Simulation summary

r2SCAN + Landauer transport gives C in bcc Mo (at the Σ3 (110) twist GB) (interstitial solute, areal density 4.75 nm⁻²) (remark: this method missed its lab check on pure metals' clean boundaries; may not be converged) a solute contribution to the specific grain boundary resistance of 0.136 fΩ m², a resistance-area product of 0.896 fΩ m², a 1 − T̄ (T̄ = mean electron transmission probability) of 50.9 % and a Landauer conductance divided by cross-sectional area of 0.5682 ×10¹⁵ S/m².

r2SCAN + Landauer transport gives O at the Σ7(321)[$\bar{1}$11] symmetric tilt GB in fcc Cu (interstitial solute, areal density 1.05 nm⁻²) (remark: this method missed its lab check on pure metals' clean boundaries; may not be converged) a solute contribution to the specific grain boundary resistance of 0.118 fΩ m², a resistance-area product of 0.275 fΩ m², a 1 − T̄ (T̄ = mean electron transmission probability) of 23.9 % and a Landauer conductance divided by cross-sectional area of 0.8708 ×10¹⁵ S/m².

LAK + Landauer transport gives F_i at the asymmetric 70° GB (10 $\bar{6}$ $\bar{4}$ 1)/(8 $\bar{6}$ $\bar{2}$ $\bar{9}$), hcp Ru (position 42 in the MLIP stability order of 79 sites (most stable = 1), coverage of 0.99 solute atoms per nm²) (remark: the same calculation in r2SCAN missed its lab check on pure metals' clean boundaries; it moved off that site as it relaxed) a solute contribution to the specific grain boundary resistance of 0.162 fΩ m², a resistance-area product of 0.927 fΩ m², a mean reflection coefficient for electrons arriving from the (10 $\bar{6}$ $\bar{4}$ 1) grain of 56.8 %, a mean reflection coefficient for electrons arriving from the (8 $\bar{6}$ $\bar{2}$ $\bar{9}$) grain of 62.0 % and a Landauer conductance divided by cross-sectional area of 0.6410 ×10¹⁵ S/m².

PBEsol + Landauer transport gives S at the [1$\bar{1}$0]-tilt Σ11 (113) symmetric grain boundary in fcc Ir (on Ir sites, solute coverage 2.72 atoms/nm²) (remark: the same calculation in r2SCAN missed its lab check on pure metals' clean boundaries; may not be converged) a solute contribution to the specific grain boundary resistance of 0.149 fΩ m², a resistance-area product of 0.427 fΩ m², a 1 − T̄ (T̄ = mean electron transmission probability) of 46.7 % and a Landauer conductance divided by cross-sectional area of 1.093 ×10¹⁵ S/m².

r2SCAN + Landauer transport gives Σ3 (111)[1$\bar{1}$0] symmetric tilt grain boundary of CsCl-structured NiAl with substitutional P on Al sites (7.04 solute atoms/nm²) (remark: this method missed its lab check on pure metals' clean boundaries; may not be converged) a solute contribution to the specific grain boundary resistance of 0.803 fΩ m², a resistance-area product of 1.50 fΩ m², a 1 − T̄ (T̄ = mean electron transmission probability) of 61.9 % and a Landauer conductance divided by cross-sectional area of 0.4118 ×10¹⁵ S/m².